| Compound | Symmetry | Case | Theory | Result |
|---|---|---|---|---|
| Ti₄NO | No. 109 | - | PBEsol+SOC | density of states within about 0.4 eV of the Fermi level 0.548 states/eV per atom |
| LaMn₂GeSi | No. 107 | (001) plane strained biaxially by +1% | PET-OMat-S (machine-learned potential) | energy relative to the unstrained cell 1.549 meV/atom; mean in-plane stress, positive in tension 1.358 GPa |
| SrZn₂O₃ | No. 71 | - | DFT (PBEsol) | lattice constant a 3.313 Å; lattice constant b 4.262 Å; lattice constant c 10.43 Å; density 6.008 g/cm³; mean distance to the nearest neighbour 2.101 Å |
| La₄Ti₃O₁₂ | No. 148 | under biaxial strain of +1.6% in the (0001) plane, other dimensions fixed | r2SCAN meta-GGA | mean distance to the nearest neighbour 2.038 Å; shortest distance from Ti to its first shell of neighbours 1.881 Å; longest distance from Ti to its first shell of neighbours 2.130 Å |
| CoPd₂RuGe₈ | No. 5 | - | PET-OMat-S (machine-learned potential) | bulk modulus 115 GPa |
| HfCuPb | No. 62 | - | DFT (PBEsol) | volume 18.9 Å³ per atom |
| NbRu5Al4 | P4/mmm | - | r2SCAN meta-GGA | volume 13.9 Å³ per atom |
| SbB₄N₅ | No. 82 | at the lattice parameters of AlB₄N₅ | HSE06 hybrid DFT | computed smallest direct gap 0.710 eV |